| formula | space group | system | method | result |
|---|---|---|---|---|
| SrCaLaBiO6 | Pc | - | G0W0 from r2SCAN, before the exciton | calculated QP gap Eg (G₀W₀, no e–h interaction) 4.61 eV |
| SnAlO3 | P-31m, No. 162 | gap: HSE06 | the Bethe-Salpeter equation (on r2SCAN's bands, from HSE06's gap) | first bright exciton energy (based on the HSE06 gap) 3.13 eV |
| Nb8ScPr7O32 | C2, No. 5 | - | HSE06 hybrid DFT | V/N 13.3 Å3/atom |
| HfLa2O5 | Pnma, No. 62 | - | the study of doping limits (r2SCAN, against HSE06's band edges) | E_CBM − E_pin for n-type doping 0.49 eV; Fermi-level limit for hole doping, measured upward from the top of the valence band 1.32 eV |
| Ga15Ir24MgLa8 | Cmm2, No. 35 | no spin | r2SCAN meta-GGA | V/N 17.7 Å3/atom |
| Mg2Sc2Y | Cmcm, No. 63 | (061) facet | DFT (PBEsol) | γ_surf 1.11 J/m² |
| calcium metagermanate | Cmcm, No. 63 | - | py-sc-fermi, on r2SCAN's energies with HSE06's band edges | depth of EF below the CBM at 300 K 1.55 eV; log₁₀ of the number of donor atoms incorporated in the lattice per cubic centimeter 16.9 |
| Sc2AsSe | P63/mmc, No. 194 | - | r2SCAN meta-GGA | ρ_calc 4.91 g cm⁻³; energy above the convex hull of competing phases -12 meV per atom; cohesion energy 5.13 eV/atom; D(EF) 0.53 per eV per atom |